Calculated properties

H_i in a-In-W-Zn-O (In:W:Zn = 3:1:2) (155-atom sample no. 6) was studied in HSE06 (relaxed in HSE06) (remark: a learned potential made the glass; the activation energy is too high, to judge by measurements on In-Ga-Zn oxides), where its long-range migration barrier from the lowest-energy site, charge state +1 equals 1.24 eV.
H_i in a-In-Ga-Zn-O (In:Ga:Zn = 2:2:1) (168-atom sample no. 7) was studied in HISS (remark: a learned potential made the glass; the activation energy is too high, to judge by measurements), where its long-range migration barrier from the lowest-energy site, charge state +1 equals 1.25 eV.
interstitial H in amorphous InGaZnO4 (cooled at 270 K/ps) (168-atom sample no. 5) was studied in hybrid DFT (HSE06) (remark: a learned potential made the glass; the activation energy is too high, to judge by measurements), where its long-range migration barrier from the lowest-energy site, charge state +1 equals 0.99 eV.
Within HISS, H_i in a-In-Ga-Zn-O (In:Ga:Zn = 1:2:1) (171-atom sample no. 3) (remark: a learned potential made the glass; the activation energy is too high, to judge by measurements) is found to have a long-range migration barrier from the lowest-energy site, charge state +1 of 1.28 eV.
Within DFT (r2SCAN), H_i in a-In-Al-Zn-O (In:Al:Zn = 3:1:2) (154-atom sample no. 1) (remark: a learned potential made the glass; the activation energy is too high, to judge by measurements on In-Ga-Zn oxides) is found to have a long-range migration barrier from the lowest-energy site, charge state +1 of 1.28 eV.
Within HSE06 (relaxed in HSE06), H at an interstitial site in amorphous In-Si oxide (In:Si = 14:1 at. ratio) (152-atom sample no. 1) (remark: a learned potential made the glass; the activation energy is too high, to judge by measurements on In-Ga-Zn oxides) is found to have a long-range migration barrier from the lowest-energy site, charge state +1 of 1.28 eV.